Computed values

Task: estimate the r2SCAN result for LaYIn₄ (space group Imm2).
Answer: mean Bader charge on lanthanum atoms 1.27 e, mean Bader charge on yttrium atoms 1.49 e and mean Bader charge on indium atoms -0.69 e

Task: estimate the r2SCAN result for Hf₄Co₂Al₅ (space group P2/m).
Answer: Drude plasma frequency 2.71 eV, vF,rms 3.70 ×10⁵ m/s, ρ0 × λ 26.4 ×10⁻¹⁶ Ω m², lowest plasma frequency ωp 1.96 eV, maximum plasma frequency 3.68 eV and resistivity scaling figure of merit ρλ for the best axis 15.2 ×10⁻¹⁶ Ω m²

Task: estimate the r2SCAN result for Ca₂GdTaO₆ (space group Pc).
Answer: E_hull 4 meV/atom, cohesive energy per atom 6.75 eV atom⁻¹, theoretical density 6.49 g/cm3 and spin-orbit-corrected formation energy per atom -3.432 eV atom⁻¹

Task: estimate the r2SCAN+rVV10 result for Tl4SeI2 (space group Pbam).
Answer: E_hull 58 meV/atom, cohesive energy per atom 2.70 eV atom⁻¹, theoretical density 7.20 g/cm3 and spin-orbit-corrected formation energy per atom -0.474 eV atom⁻¹